compound & case & functional & remark & result \\
\hline
amorphous InGaZnO$_{4}$ with a low mass density of 4.75 g cm⁻³ & In atom (bonded to 4 O; to 5 O without the defect; 2.48 Å from the defect) at an O vacancy (charge +2; the missing O was bonded to 1 In and 3 Zn; nearest metals Zn at 2.0 Å, Zn at 2.5 Å, In at 2.5 Å, Zn at 2.9 Å and Zn at 3.2 Å) & LAK on r2SCAN geometries & such values missed their lab check, which had only other elements; a learned potential made the glass & C_Q(¹¹⁵In) 238 MHz \\
amorphous In-Ga mixed oxide with a molar In-to-Ga ratio of 2:1 & In atom (neighbours O at 2.11, 2.15, 2.19, 2.19 and 2.26 Å; H at 1.88 Å; nearest metal Ga at 3.05 Å; 1.88 Å from the defect) at an O vacancy holding one H (charge -1; as H on metal; the missing O was bonded to 4 In; nearest metals In at 2.1 Å, In at 2.2 Å, In at 2.3 Å, In at 2.4 Å and Ga at 2.7 Å) & LAK on r2SCAN geometries & such values missed their lab check, which had only other elements; a learned potential made the glass; it may ionize in a larger cell; metals trap two of the electrons, and in HSE06 such forms are almost never as stable as charge +1 & C_Q(¹¹⁵In) -79 MHz; quadrupolar asymmetry 0.16 \\
amorphous In-Ga-Zn oxide (In:Ga:Zn = 5:1:6) & In atom (bonded to 6 O; 3.28 Å from the defect) at an O vacancy with one H 2.7 Å away (charge -1; as H on metal; the missing O was bonded to 1 In, 1 Ga and 1 Zn; the metals nearest to the vacant site are Ga at 1.6 Å, Zn at 1.7 Å, In at 2.3 Å, Zn at 3.2 Å and Zn at 3.7 Å) & r2SCAN & such values missed their lab check, which had only other elements; a learned potential made the glass; it may ionize in a larger cell; metals trap two of the electrons, and in HSE06 such forms are almost never as stable as charge +1 & C_Q(¹¹⁵In) 178 MHz; quadrupolar asymmetry 0.80 \\
In-Ga-Zn oxide (amorphous, 2:3:1 metal atomic ratio) & In atom (bonded to 4 O; to 5 O without the defect; 2.80 Å from the defect) at an O vacancy (charge 0; the missing O was bonded to 3 In and 1 Ga; nearest metals In at 1.7 Å, In at 2.3 Å, Ga at 2.5 Å, Ga at 2.8 Å and In at 2.8 Å) & LAK on r2SCAN geometries & such values missed their lab check, which had only other elements; a learned potential made the glass & C_Q(¹¹⁵In) -179 MHz \\
In-Ga-Zn oxide (amorphous, 4:1:1 metal atomic ratio) & In atom (bonded to 5 O at 2.03 to 2.53 Å), melt-quench model no. 7, without defects & LAK on r2SCAN geometries & such values missed their lab check, which had only other elements; a learned potential made the glass & C_Q(¹¹⁵In) 247 MHz \\
amorphous In-Ga-Zn oxide (In:Ga:Zn = 2:1:3) & In atom (bonded to 6 O at 2.10 to 2.53 Å), defect-free, quenched sample 7 & r2SCAN with semicore states & such values missed their lab check, which had only other elements; a learned potential made the glass & C_Q(¹¹⁵In) 184 MHz \\
amorphous In-Zn mixed oxide with a molar In-to-Zn ratio of 5:1 & In atom (bonded to 5 O; to 6 O without the defect; 3.64 Å from the defect) at interstitial H (charge -1; as a hydroxyl; nearest metals In at 2.6 Å, In at 2.7 Å, In at 2.7 Å, In at 3.0 Å and In at 3.1 Å) & LAK on r2SCAN geometries & such values missed their lab check, which had only other elements; a learned potential made the glass; it may ionize in a larger cell; metals trap two of the electrons, and in HSE06 such forms are almost never as stable as charge +1; includes a lasting rearrangement of the glass & C_Q(¹¹⁵In) 190 MHz \\
amorphous In-Ga mixed oxide with a molar In-to-Ga ratio of 1:1 & In atom (bonded to 5 O; 3.44 Å from the defect) at interstitial H (charge -1; as a hydroxyl; nearest metals Ga at 2.4 Å, In at 2.7 Å, In at 2.8 Å, Ga at 3.0 Å and Ga at 3.1 Å) & r2SCAN & such values missed their lab check, which had only other elements; a learned potential made the glass; it may ionize in a larger cell; metals trap two of the electrons, and in HSE06 such forms are almost never as stable as charge +1 & C_Q(¹¹⁵In) 171 MHz; quadrupolar asymmetry 0.07 \\
In-Ga-Zn oxide (amorphous, 3:1:1 metal atomic ratio) & In atom (bonded to 6 O; 3.85 Å from the defect) at interstitial H (charge -1; as H on metal; nearest metals In at 1.8 Å, In at 2.2 Å, In at 2.8 Å, Ga at 3.6 Å and In at 3.6 Å) & r2SCAN & such values missed their lab check, which had only other elements; a learned potential made the glass; the structure isn't a minimum in HSE06; usually not the lowest form at this charge; includes a lasting rearrangement of the glass & C_Q(¹¹⁵In) 138 MHz; quadrupolar asymmetry 0.29 \\
amorphous In-Ga-Zn oxide (In:Ga:Zn = 1:4:1) & In atom (bonded to 5 O; to 6 O without the defect; 2.32 Å from the defect) at an O vacancy (charge 0; the missing O was bonded to 1 In, 2 Ga and 1 Zn; nearest metals Ga at 1.5 Å, Zn at 1.8 Å, In at 2.3 Å, Ga at 2.8 Å and Zn at 3.1 Å) & r2SCAN & such values missed their lab check, which had only other elements; a learned potential made the glass & C_Q(¹¹⁵In) -212 MHz; quadrupolar asymmetry 0.48 \\
In-Ga-Zn oxide (amorphous, 2:1:2 metal atomic ratio) & In atom (bonded to 5 O; 3.37 Å from the defect) at an O vacancy (charge 0; the missing O was bonded to 2 Ga and 1 Zn; nearest metals Ga at 1.3 Å, Zn at 1.9 Å, Ga at 2.7 Å, Zn at 2.8 Å and In at 3.4 Å) & HSE06 on r2SCAN geometries & such values missed their lab check, which had only other elements; a learned potential made the glass; includes a lasting rearrangement of the glass & C_Q(¹¹⁵In) -188 MHz \\
amorphous In-Ga mixed oxide with a molar In-to-Ga ratio of 1:2 & In atom (bonded to 6 O at 2.09 to 2.32 Å), melt-quench model no. 7, without defects & LAK on r2SCAN geometries & such values missed their lab check, which had only other elements; a learned potential made the glass & C_Q(¹¹⁵In) 255 MHz \\
amorphous In-Zn mixed oxide with a molar In-to-Zn ratio of 2:1 & In atom (bonded to 6 O at 2.12 to 2.28 Å), melt-quench model no. 4, without defects & LAK on r2SCAN geometries & such values missed their lab check, which had only other elements; a learned potential made the glass & C_Q(¹¹⁵In) 131 MHz \\
In-Ga-Zn oxide (amorphous, 3:2:1 metal atomic ratio) & In atom (bonded to 5 O and 1 H; to 6 O without the defect; 2.22 Å from the defect) at an O vacancy holding one H (charge +1; as H on metal; the missing O was bonded to 3 In and 1 Ga; nearest metals In at 2.1 Å, In at 2.3 Å, In at 2.3 Å, Ga at 2.4 Å and Ga at 3.7 Å) & LAK on r2SCAN geometries & such values missed their lab check, which had only other elements; a learned potential made the glass & C_Q(¹¹⁵In) 216 MHz \\
amorphous In$_{2}$O$_{3}$ (a-In$_{2}$O$_{3}$) & In atom (bonded to 5 O at 2.06 to 2.21 Å), melt-quench model no. 7, without defects & r2SCAN with semicore states & such values missed their lab check, which had only other elements; a learned potential made the glass & C_Q(¹¹⁵In) -208 MHz \\
In-Ga-Zn oxide (amorphous, 10:1:1 metal atomic ratio) & In atom (bonded to 5 O; 3.89 Å from the defect) at interstitial H (charge -1; as H on metal; nearest metals Zn at 1.9 Å, Ga at 2.0 Å, In at 2.1 Å, In at 3.1 Å and In at 3.1 Å) & LAK on r2SCAN geometries & such values missed their lab check, which had only other elements; a learned potential made the glass; usually not the lowest form at this charge & C_Q(¹¹⁵In) -151 MHz \\